Calculated properties

formula & symmetry & method & enthalpy of formation [eV atom⁻¹] \\
\hline
AlIn2P2As & P3m1 & r2SCAN meta-GGA & -0.45 \\